DFT results

1T-titanium(IV) telluride, In substitutional on Ti (In_Ti), sublattice concentration 1/9 / rVV10 / electronic density of states near the Fermi level (within about 0.4 eV): 0.578 states/eV per atom